Computed values

TiNi2Au (space group Fm-3m) was studied in EAM (force field) (remark: without LO-TO splitting), where its highest Γ-point phonon frequency equals 255 cm-1.

Within r2SCAN, Cd2SSe (space group P-6m2) ((0001) in-plane biaxial strain of +1.2%) (remark: without LO-TO splitting) is found to have a highest Γ-point phonon frequency of 214 cm-1.

KCuCl2 (space group P4/mmm) (keeping the AgCuCl2 lattice) was studied in PBE (remark: without LO-TO splitting), where its highest Γ-point phonon frequency equals 364 cm-1.

Within PBEsol, Zn4S3Se (space group P3m1) (remark: without LO-TO splitting) is found to have a highest Γ-point phonon frequency of 335 cm-1.

Within PBE, 1T-palladium ditelluride ((0001)-plane biaxial strain: +2%, cell clamped out of plane) (remark: without LO-TO splitting) is found to have a highest Γ-point phonon frequency of 165 cm-1.

zinc-blende manganese(II) selenide was studied in r2SCAN (remark: not the ground state; without LO-TO splitting), where its highest Γ-point phonon frequency equals 208 cm-1.

Within LDA, Cd2PI (space group P3m1) (remark: without LO-TO splitting) is found to have a highest Γ-point phonon frequency of 309 cm-1.

Experimentally, unstrained NbC (Fm-3m) has a zone-centre TO phonon of 17 THz (zone-centre optical mode, TO and LO not distinguished). Within LDA, rock-salt niobium(IV) carbide ((001) in-plane biaxial strain of +2.25%) (remark: without LO-TO splitting) is found to have a highest Γ-point phonon frequency of 568 cm-1.